When LiIn<sub>5</sub>Se<sub>8</sub> (P-42m, tetragonal) is calculated with r2SCAN meta-GGA, the calculated E<sub>g</sub>^dir is 1.25 eV.
We ran HSE06 hybrid DFT on ε-FeO(OH) (Pmn21) and found that its calculated E<sub>g</sub>^dir is 3.22 eV.
When TlSbSe<sub>2</sub> (Amm2, orthorhombic) is calculated with HSE06 hybrid DFT, the calculated E<sub>g</sub>^dir is 0.59 eV. When TlSbSe2 (monoclinic, P21) is measured, the band gap is 0.82 eV (single crystal).
When As<sub>2</sub>I<sub>4</sub> (P-1, triclinic) is calculated with HSE06 hybrid DFT, the calculated E<sub>g</sub>^dir is 2.57 eV.
When Rb<sub>2</sub>CoFeO<sub>4</sub> (C2, monoclinic) is calculated with r2SCAN+U, the calculated E<sub>g</sub>^dir is 1.55 eV.
When LuAgMg<sub>3</sub>S<sub>5</sub> (Cm, monoclinic) is calculated with HSEsol, the calculated E<sub>g</sub>^dir is 3.65 eV, the volumetric mass density is 4.64 g cm⁻³ and the energy relative to competing phases is 31 meV atom⁻¹.
When Na<sub>2</sub>LiBO<sub>3</sub> (P2<sub>1</sub>/m, monoclinic) is calculated with HSE06 hybrid DFT, the calculated E<sub>g</sub>^dir is 5.56 eV.
When Ba<sub>4</sub>GaTe<sub>5</sub> (C2/m, monoclinic) is calculated with HSE06 hybrid DFT, the calculated E<sub>g</sub>^dir is 2.18 eV.
We ran HSE06 hybrid DFT on Ra<sub>2</sub>Ba<sub>2</sub>Ta<sub>2</sub>O<sub>9</sub> (P-3m1, trigonal) and found that its calculated E<sub>g</sub>^dir is 4.78 eV, its volumetric mass density is 7.77 g cm⁻³ and its energy relative to competing phases is 52 meV atom⁻¹.
We ran HSE06 hybrid DFT on trigonal Rb<sub>2</sub>GeF<sub>6</sub> and found that its calculated E<sub>g</sub>^dir is 8.65 eV.
We ran r2SCAN+rVV10 on CsYMnSe3 (Cmcm) and found that its calculated E<sub>g</sub>^dir is 2.14 eV.
When Sn3Ge2Br8 (P-3m1) is calculated with HSE06 hybrid DFT, the calculated E<sub>g</sub>^dir is 0.43 eV.
When SiF<sub>4</sub> (I-43m, cubic) is calculated with HSE06 hybrid DFT, the calculated E<sub>g</sub>^dir is 11.13 eV.
When LiBeSbO<sub>3</sub> (P-1, triclinic) is calculated with HSE06 hybrid DFT, the calculated E<sub>g</sub>^dir is 4.80 eV.
We ran r2SCAN meta-GGA on ordered Na<sub>0.5</sub>Li<sub>0.5</sub>GaTe<sub>2</sub> (I-4, tetragonal) and found that its calculated E<sub>g</sub>^dir is 2.07 eV.
We ran HSE06 hybrid DFT on Cu2Ti3O7 (C2/m) and found that its calculated E<sub>g</sub>^dir is 2.82 eV, its volumetric mass density is 3.72 g cm⁻³ and its energy relative to competing phases is 66 meV atom⁻¹.
We ran r2SCANh on YAlO<sub>3</sub> perovskite and found that its calculated E<sub>g</sub>^dir is 7.20 eV and its volumetric mass density is 5.38 g cm⁻³. Experiment gives it a density of 5.37 g/cm³ (298 K, Ce-activated).
When VO (Fm-3m, cubic) is calculated with PBE+U, the calculated E<sub>g</sub>^dir is 2.31 eV.
We ran r2SCAN+rVV10 on Li<sub>2</sub>SiS<sub>3</sub> (Cmc2<sub>1</sub>, orthorhombic) and found that its calculated E<sub>g</sub>^dir is 3.65 eV.
When CrWN<sub>2</sub> (Amm2, orthorhombic) is calculated with HSE06 hybrid DFT, the calculated E<sub>g</sub>^dir is 0.06 eV.
We ran r2SCAN meta-GGA on ordered In<sub>0.5</sub>Ga<sub>0.5</sub>Te (P-6m2, hexagonal) and found that its calculated E<sub>g</sub>^dir is 0.94 eV.
We ran HSE06 hybrid DFT on cubic elpasolite Cs<sub>2</sub>NaEuF<sub>6</sub> and found that its calculated E<sub>g</sub>^dir is 5.25 eV.
When LiMgH<sub>3</sub> (R3c, rhombohedral) is calculated with HSE06 hybrid DFT, the calculated E<sub>g</sub>^dir is 5.45 eV.
When CsBi2Br7 (P-1) is calculated with HSEsol, the calculated E<sub>g</sub>^dir is 3.76 eV, the calculated E<sub>g</sub>^SOC is 2.91 eV, the volumetric mass density is 5.04 g cm⁻³ and the energy relative to competing phases is 1 meV atom⁻¹.